Task: estimate the ωB97M-V without VV10//ωB97X-D3(BJ) result for gaseous Mo(PMe3) (name: (trimethylphosphine)molybdenum) (remark: a ground state's spin is unsure).
Answer: molecular dipole moment 5.87 D

Task: estimate the ωB97X-D3(BJ) result for gaseous MoO(SiH2F)F3.
Answer: molecular dipole moment 0.94 D